β-Si3N4(0001) with 6.0 NH2/nm² and 6.0 NH/nm², band of the antisymmetric N-H stretch of NH2 bonded to Mo (one mode per cell) at the reacting site after the step N-MoCl4* + NH3 → N-MoCl3(NH2)* + HCl (earlier: MoCl5 binds at N-H and loses Cl as HCl; one surface proton had also moved), computational cell 1.5 nm² in area by GGA-PBEsol (remark: such values missed their lab check in r2SCAN+rVV10; the product may have lower forms) => wave number (harmonic) 3488 cm^-1
amorphous In-Zn oxide (In:Zn = 1:1), In atom (neighbours O at 2.03, 2.12, 2.14, 2.21 and 2.24 Å; nearest metal Zn at 3.04 Å; 4.92 Å from the defect) at an O vacancy holding one H (charge 0; as H on metal; the missing O was bonded to 2 In and 2 Zn; nearest metals In at 2.0 Å, Zn at 2.1 Å, In at 2.2 Å, Zn at 2.3 Å and Zn at 3.0 Å) by r²SCAN (remark: a learned potential made the glass; it may ionize in a larger cell; this form is never the stable one in HSE06) => atomic s spin population ρs in the PAW sphere 0.002 electrons, p-projected spin density integrated over the atomic PAW sphere 0.004 electrons, nd↑ − nd↓ in the atom's PAW sphere 0.005 electrons